Mo4S3Te5 (Cm, no. 8) / r2SCAN+rVV10 / volume 22.8 Å^3/atom
HfAg8 (I4/mmm) / r2SCAN / volume 17.7 Å^3/atom
Hf4Zr4MoW3Ir4 (P-43m, no. 215) / r2SCAN-L / volume 17.9 Å^3/atom
Mg2Zn3Al2 (C2/m, no. 12) / PBEsol / volume 16.7 Å^3/atom
Cs4Ca2Cl4I3Br (Amm2, no. 38) / r2SCAN / volume 40.5 Å^3/atom
Ru4RhPt3 (P4mm, no. 99) / PBEsol / volume 14.0 Å^3/atom
LaIr2Ga2 (P4/nmm, no. 129) / r2SCAN / volume 18.9 Å^3/atom
Cd2SnGeP4 (I-4, no. 82) / PET-MAD-S 1.6 (machine-learned potential) / volume 24.0 Å^3/atom
Ti2SeS5 (Pm, no. 6) / r2SCAN+D3(BJ) / volume 19.0 Å^3/atom
Ru2InPb3 (Fmmm, no. 69) / PET-OMAD-S (machine-learned potential) / volume 22.8 Å^3/atom
Al2SbBi (I-42d, no. 122) / SevenNet-l3i5 (machine-learned potential) / volume 32.1 Å^3/atom
Ga3Al3SbP2As3 (Cm, no. 8) / LDA / volume 22.6 Å^3/atom
Ru2NiCuAl4 (I4mm) / r2SCAN / volume 12.8 Å^3/atom
PbSiGe3O9 (P-6c2, no. 188) / PBEsol / volume 13.2 Å^3/atom
CdZnSeTe (Cm, no. 8) / Stillinger-Weber (force field) / volume 27.8 Å^3/atom
Zn4P2BrCl (I-4, no. 82) / PBE0-1/3 / volume 23.1 Å^3/atom